{"compound": "tetragonal Hf2Ge", "space_group": "I4/mcm", "method": "isotropic Eliashberg theory in r2SCAN", "r2SCAN-based critical temperature within the isotropic Migdal–Eliashberg formalism [K]": 0.0}